Simulation summary

germanium telluride (space group P6$_3$/mmc) by GLLB-SC => hole mass (harmonic mean over directions) 0.088 m_e; vs experiment: GeTe (R3m): hole mass = 0.3 m_e (2e+20 carriers per cm³, density-of-states)
indium oxide (space group C2/m), +2% (100) biaxial strain by r2SCAN+D4 (remark: doubtful) => hole mass (harmonic mean over directions) 2.158 m_e
ordered SrHf$_{0.5}$Ti$_{0.5}$O$_3$ (space group P4mm) by r2SCAN meta-GGA (remark: doubtful) => hole mass (harmonic mean over directions) 1.403 m_e
AlGa$_5$Sb$_6$ (space group P3m1) by r2SCAN+rVV10 => hole mass (harmonic mean over directions) 0.073 m_e
lanarkite (Pb$_2$SO$_5$) by DFT (PBE) => hole mass (harmonic mean over directions) 2.064 m_e
InAlSb2 (space group Cm), -0.75% biaxial strain in the (010) plane by DFT (PBEsol) => hole mass (harmonic mean over directions) 0.119 m_e, energy relative to the unstrained cell 1.058 meV/atom, mean in-plane stress, positive in tension -0.708 GPa
lead(II) oxide (space group Pmn2$_1$), same cell size and shape as SnO by DFT (PBE) => hole mass (harmonic mean over directions) 2.409 m_e
SnGeSb$_2$Te$_5$ (space group R3m) by optB88-vdW (remark: doubtful: the gap is so narrow that the bands may be inverted) => hole mass (harmonic mean over directions) 0.231 m_e
Ba3Ti2SnO9 (space group Cmmm) by PBE+U (remark: doubtful) => hole mass (harmonic mean over directions) 1.145 m_e
h-BN (space group P63/mmc) by rev-vdW-DF2 (remark: doubtful) => hole mass (harmonic mean over directions) 0.945 m_e
TiSnPb$_2$O$_6$ (space group R3m) by DFT-LDA => hole mass (harmonic mean over directions) 0.868 m_e
SiBr4 (space group P21/c), +1% biaxial strain in the (100) plane by DFT-LDA => hole mass (harmonic mean over directions) 2.172 m_e
B$_3$SbP$_2$ (space group Cc) by DFT (PBE) => hole mass (harmonic mean over directions) 0.296 m_e
ordered Hf$_{0.25}$Zr$_{0.75}$O$_2$ (space group P$\bar{4}$m2), +1.6% (001) biaxial strain by revPBE (remark: doubtful) => hole mass (harmonic mean over directions) 1.430 m_e
ordered Sn$_{0.75}$Ge$_{0.25}$S$_2$, ultrathin sheet by r2SCAN meta-GGA => hole mass (harmonic mean over directions) 0.434 m_e
ordered Mg$_{0.75}$Hg$_{0.25}$S$_{0.5}$Se$_{0.5}$ (space group Cm) by r2SCAN meta-GGA (remark: doubtful) => hole mass (harmonic mean over directions) 0.753 m_e